Calculated properties

* M-yttrium orthotantalate (C2/c), As_O (3-fold site), site fraction 1/16: rev-vdW-DF2 total spin moment m_s of the cell 1 Bohr magnetons
* Gd7O12 (R-3), N_O (3-fold site), site fraction 1/24: PBEsol (remark: doubtful) total spin moment m_s of the cell 91 Bohr magnetons, maximum local spin moment 6.798 Bohr magnetons
* Si (Ia-3), W substituting for Si, 1 in 64: PBEsol (remark: doubtful: the moment doesn't fit the electron count, so bands are partly filled on this k-mesh) total spin moment m_s of the cell 1.733 Bohr magnetons, maximum local spin moment 0.640 Bohr magnetons
* RbNiInCl6 (P312), neutral Cl interstitial, 27-atom cell: r2SCAN (remark: doubtful) total spin moment m_s of the cell 5 Bohr magnetons, maximum local spin moment 1.583 Bohr magnetons
* Ge2VF8 (C2/m), neutral Vac_F (next to 1 V), 33-atom simulation cell: HSE06+D3(BJ) total spin moment m_s of the cell 4 Bohr magnetons, maximum local spin moment 1.289 Bohr magnetons
* In3Al3P5Sb (Pm), Fe_Al (site 3 of 3), site fraction 1/6: PBEsol+SOC (remark: doubtful: the moment doesn't fit the electron count, so bands are partly filled on this k-mesh) total spin moment m_s of the cell 4.33 Bohr magnetons, maximum local spin moment 3.204 Bohr magnetons, max. abs. orbital moment on a single atom 0.077 Bohr magnetons
* olivine-type cobalt(III) phosphate, As_P, with 25% arsenic: PBEsol+SOC (remark: not the ground state) total spin moment m_s of the cell 15.9 Bohr magnetons, maximum local spin moment 2.920 Bohr magnetons, max. abs. orbital moment on a single atom 0.160 Bohr magnetons
* BaRhSbO6 (P312), Os_Rh, site fraction 1/6: r2SCAN total spin moment m_s of the cell 9 Bohr magnetons, maximum local spin moment 0.963 Bohr magnetons
* CaMo2O4 (Imma), vanadium-on-molybdenum substitution, site fraction 1/8: r2SCAN total spin moment m_s of the cell 1 Bohr magnetons, maximum local spin moment 1.665 Bohr magnetons
* MgFePO5 (P1), neutral H_i, 32-atom simulation cell: r2SCAN-L (remark: doubtful) total spin moment m_s of the cell 0.302 Bohr magnetons, maximum local spin moment 3.802 Bohr magnetons
* zinc blende cadmium(II) sulfide, Ge_S, site fraction 1/16: PBEsol total spin moment m_s of the cell 2 Bohr magnetons, maximum local spin moment 0.245 Bohr magnetons
* CdHg3Se4 (Pmn21), P_Se (site 1 of 3), site fraction 1/16: vdW-DF2 (remark: doubtful) total spin moment m_s of the cell 0.451 Bohr magnetons, maximum local spin moment 0.040 Bohr magnetons